Simulation summary

Q: What does r²SCAN on r²SCAN+rVV10 geometries give for an N atom (bonded to 2 C and Hf, and to La of the surface; one of 3 alike) of intact adsorbed Hf(NMe2)4 on bare (0001)-oriented slab of hexagonal La2O3 (surface coverage 0.83 nm⁻²) (remark: a little less sure, as it converged slowly)?
A: The Bader charge of N (with the core hole, counting its charge) is -1.21 e and the adsorbate's gain of Bader electrons with the core hole (which overstates the charge transfer) is 0.16.

Task: estimate the vdW-DF2 result for PH3 adsorbed on the clean ZrN(100) surface (molecular adsorption, coverage 0.73 nm⁻²) (remark: the program warned about an electronic state).
Answer: shortest bond from adsorbate P to surface Zr 2.89 Å

Task: estimate the r2SCAN result for an O atom (bonded to 1 In and 2 Ga; 2.80 Å from the defect) at an O vacancy (charge +2; the missing O was bonded to 3 In and 1 Ga; nearest metals In at 2.3 Å, Ga at 2.4 Å, In at 2.5 Å, In at 3.2 Å and Ga at 3.5 Å) in indium gallium oxide (amorphous, 2 In per 1 Ga) (remark: such values missed their lab check; a learned potential made the glass).
Answer: quadrupole coupling C_Q of ¹⁷O 4.52 MHz and field-gradient asymmetry η 0.22

Q: What does rev-vdW-DF2 on r²SCAN+rVV10 geometries give for one Zr atom on free-standing monolayer 1H-MoTe2 with one Mo vacancy (remark: not checked against measurements; leaving the opening costs more)?
A: The barrier to pass through the sheet from its deepest site is 6.45 eV.

Task: estimate the HSE06 at r²SCAN's lattice result for the N_O-V_Y associate in cubic yttrium oxide in Ia-3, no. 206 (charge state +4, C1 symmetry).
Answer: mean distance from N to 3 O neighbours (for the defect's N) 1.243 Å

Q: What does r²SCAN + transition-state theory with a kT/h prefactor give for a threefold-coordinated C atom with one dangling bond and three Si neighbours, near the interface between SiO2 and the polar (0001) and (000-1) faces of 4H-SiC (model no. 3) (0.7 Å into the 4H-SiC from interface 2, the C face, (000-1), of 4H-SiC against SiO2, total charge 0, reaction: C• + H2 → C-H + H) (remark: one path at one site in one model; the same calculation in HSE06 missed its lab check)?
A: The log10 of the zero-point-corrected forward rate per second (at 125 °C) is 10.6 and the log10 of the zero-point-corrected forward rate per second (at 400 °C) is 11.8.

Q: What does PBEsol give for a Sn_Te center in zinc telluride in F-43m, no. 216 (q = -2)?
A: The distance from Sn to Zn (the 4 nearest Zn) is 2.50 Å and the stretching force constant between Sn and Zn (the 4 nearest Zn) is 7.1 eV/Å².

Task: estimate the HSE06 result for the Al_Si-Hf_Si associate in low quartz (silica) (charge 0, spin 1/2, about C1 symmetry, nucleus: Si with 4 O at 1.60 to 1.62 Å, 4.75 Å from the atom with the most spin) (remark: HSE06, which gave the structure, may spread the hole too far; the isotropic part lacks core polarization).
Answer: isotropic ²⁹Si hyperfine coupling a 0.60 MHz and axial ²⁹Si hyperfine coupling b (A∥ = a + 2b) -0.13 MHz

Task: estimate the TASK on r²SCAN geometries result for Te-doped AlP (F-43m, 7.6×10²⁰ cm⁻³, 3.12% of P sites substituted) (neutral dopants arranged periodically, fixed undoped r2SCAN cell, without spin-orbit interaction) (remark: not checked against measurements).
Answer: Fermi level above the conduction band edge (undoped host with as many electrons in jellium) 0.376 eV

Q: What does RPBE give for a single Mo adatom at a close-packed step of V(110) (remark: the adatom is metastable, as it's lower once it enters or rearranges the surface)?
A: The energy at the step's foot relative to the terrace is -0.870 eV.

Task: estimate the HSE06 on r²SCAN geometries result for an In atom (bonded to 6 O; 2.56 Å from the defect) at interstitial H (charge +1; as a hydroxyl; nearest metals Ga at 2.2 Å, Ga at 2.5 Å, In at 2.6 Å, Ga at 2.8 Å and Ga at 3.0 Å) in amorphous In-Ga oxide (In:Ga = 1:5) (remark: such values missed their lab check, which had only other elements; a learned potential made the glass).
Answer: quadrupole coupling C_Q of ¹¹⁵In 70 MHz

Q: What does rev-vdW-DF2 give for AlCl3(ads) → AlCl2(ads) + Cl(ads) on Me-amd-precovered (3.0 nm⁻²) Al/Ni-terminated NiAl(110) (1.64 nm² cell, Me-amd: N,N'-dimethylacetamidinate) (remark: this method missed its lab check on clean surfaces' barriers)?
A: The activation barrier from the adsorbed reactant is 0.15 eV.

Q: What does HISS give for a N_i center in HZO in Pc, no. 7 (net magnetization 1 μB (q = +2), 0 μB (q = +1), metastable geometry for q = +1) (remark: such barriers missed their lab check, and real ones can be far lower)?
A: The Marcus capture barrier (electron capture at charge +2) is 0.93 eV.

Q: What does r²SCAN+rVV10 give for NH2 on GaN(0001) with H bonded to the outermost Ga layer, one free Ga site per four (molecular adsorption, coverage 0.95 nm⁻²) (remark: the slab has an unscreened polarization field; at best metastable, as a reacted form is lower in r2SCAN+rVV10)?
A: The shortest bond from adsorbate N to surface Ga is 1.98 Å and the largest change in N-H bond length on adsorption is -0.008 Å.

Task: estimate the HSE06 result for Ga on Al's site next to a vacancy of Al in wurtzite AlN in P63mc (charge 0, spin 3/2, about Cs symmetry, nucleus: Al with 4 N at 1.87 to 1.89 Å, 1.88 Å from the atom with the most spin, mean of 2 alike) (remark: the isotropic part lacks core polarization).
Answer: principal ²⁷Al hyperfine value (smallest in size) -6.48 MHz, principal ²⁷Al hyperfine value (middle in size) -7.73 MHz and principal ²⁷Al hyperfine value (largest in size) -7.94 MHz

Task: estimate the r2SCAN result for an O atom (bonded to 2 In and 1 Ga at 1.85 to 2.12 Å) in a-In–Ga–Zn–O with cation ratio In:Ga:Zn = 1:2:1 (melt-quench model no. 7, without defects) (remark: such values missed their lab check; a learned potential made the glass).
Answer: quadrupole coupling C_Q of ¹⁷O 5.78 MHz and field-gradient asymmetry η 0.72